{"formula": "a-SiO₂ on a-InGaZnO₄ (model 2)", "case": "In atom (bonded to 5 O at 2.08 to 2.33 Å; 3.6 Å into the amorphous InGaZnO4 from the interface) in a stack", "xc": "HSE06 ΔSCF", "remark": "atoms' shifts narrowly missed their lab check; one small model of the interface", "indium 3d binding energy minus its average over the interior of the amorphous InGaZnO₄ layer [eV]": 0.25}
{"formula": "clean C54-TiSi₂(001)", "case": "tetrakis(dimethylamido)hafnium adsorbed on a full inhibitor layer of butanal (bound by butanal → C4H7O* + H*; 3.8 per nm²), less one molecule per cell,, 1.57 nm² supercell", "xc": "r2SCAN+rVV10", "remark": "the inhibitors move aside, over an unknown barrier; the slab has a lower form", "shortest intermolecular H···H contact (molecule to inhibitor) [Å]": 2.19, "precursor Hf height relative to the top of the undisturbed layer (highest heavy atom) [Å]": 1.4, "net molecular charge in the adsorbed state (Bader partitioning) [e]": 0.00}
{"formula": "monoclinic P21/c HfO₂ co-doped with Lu (3.12%) and Nb (3.12%) on the cation sublattice", "case": "zero external stress, random alloy modelled by one Hf₃₀LuNbO₆₄ SQS", "xc": "DFT-LDA", "remark": "not checked against measurements", "smallest pseudocubic lattice constant [Å]": 5.050, "pseudocubic lattice parameter bpc, with apc ≤ bpc ≤ cpc [Å]": 5.144, "longest pseudocubic lattice constant [Å]": 5.214}
{"formula": "the reaction C2H5* → CH3CH* + H* on Co(0001)", "xc": "RPBE//rev-vdW-DF2", "remark": "not checked against measurements", "reaction energy relative to isolated adsorbed species, without coadsorbate interactions [eV]": -0.16}
{"formula": "In-Ga-Zn oxide (amorphous, 5:1:6 metal atomic ratio)", "case": "In atom (bonded to 6 O at 2.10 to 2.55 Å), sample 3, generated by quenching, no defect introduced", "xc": "HSE06 on r2SCAN geometries", "remark": "such values missed their lab check, which had only other elements; a learned potential made the glass", "C_Q (e²qQ/h) of ¹¹⁵In [MHz]": 274}
{"formula": "MoF5 adsorbed on Mo(110) precovered with 7.1 F per nm²", "case": "1.12 nm² cell", "xc": "r2SCAN+rVV10//rev-vdW-DF2", "remark": "the same calculation in rev-vdW-DF2 missed its lab check on clean surfaces; the layer rearranges into a higher form than its reference, and a lower one may exist; it may split as it lands; an adsorbed state may be short-lived", "weakening of adsorption relative to the clean surface (positive if weaker) [eV]": 0.39}
{"formula": "substitutional N on the O site in amorphous In-Ga-O (In:Ga = 3:1)", "case": "on O site, pre-defect bond distances 1.97 Å to Ga and 2.12/2.19/2.32 Å to In", "xc": "HSE06 (relaxed in HSE06)", "remark": "a learned potential made the glass; not checked against measurements, and a related check on crystals missed; one site in one model", "correlation energy U [eV]": 0.04}
{"formula": "Al(C₂H₅)₃* + TaCl₅* → Al(C₂H₅)₃Cl* + TaCl₄* step on the (110) surface of Al₃Ta with Al termination", "xc": "RPBE//rev-vdW-DF2", "remark": "the program warned about an electronic state; close to its periodic image, so may depend on the cell's size; a lower path, on which other bonds change too, may exist; a much lower path may exist; no saddle was found on the path; further bonds break past the saddle", "E_max(proposed path) − ΣE(separately adsorbed reactants) [eV]": 1.93}
{"formula": "amorphous SiO₂ with 4.1×10¹⁴ OH/cm²", "case": "reaction C6H4N3* + H2 → benzotriazole + H* at a full inhibitor layer of benzotriazole (bound by benzotriazole + OH* → C6H4N3* + H2O; 2.1 per nm²), 1.45 nm² supercell", "xc": "rev-vdW-DF2//r2SCAN+rVV10", "remark": "r2SCAN+rVV10 missed its lab check on layers' densities and losses; one patch of a glass that a learned potential made; the slab has a lower form", "activation barrier from the adsorbed state [eV]": 1.57, "saddle-point energy relative to the isolated reactants [eV]": 1.49, "ΔEr for forming the adsorbed products from the non-interacting reactants [eV]": 0.15, "E(separated products) − E(separated reactants) [eV]": 0.92, "reaction energy for desorption of the gaseous product [eV]": 0.77}
{"formula": "monoclinic gallium oxide", "case": "N–N defect pair (N(O)–N(O)), charge 0, at a 3-fold site of O, C2h symmetry, atom: the other of the defect's two N, with 1 N and 3 Ga as neighbours", "xc": "HSE06 at r2SCAN's lattice", "Einstein frequency along the stiffest axis (all other atoms fixed) [cm⁻¹]": 673}
{"formula": "reaction cyclo[CH(SiH3)CHCHCHCH]* → (Cp)* + SiH3* on Sc/Si-terminated ScSi(010) (axes c < a < b)", "xc": "RPBE//rev-vdW-DF2", "ETS relative to the gas-phase reactant [eV]": -0.51}
{"formula": "otherwise H-passivated Ge(001) 2×1 strained +1.5% in plane", "case": "reaction Cl* + H* → HCl(g) (recombinative desorption; both atoms leave one Ge atom) with both atoms from the first of two neighbouring top atoms that aren't dimerised (GeH-Cl and GeH-H), 2.64 nm² surface cell", "xc": "transition-state theory on RPBE//r2SCAN+rVV10", "remark": "r2SCAN+rVV10 missed its lab check on barriers", "log₁₀ of the first-order rate constant for barrier crossing at 300 °C, in s⁻¹": -0.1, "log₁₀ of the first-order rate constant for barrier crossing at 400 °C, in s⁻¹": 2.0, "log₁₀ of the first-order rate constant for barrier crossing at 500 °C, in s⁻¹": 3.5}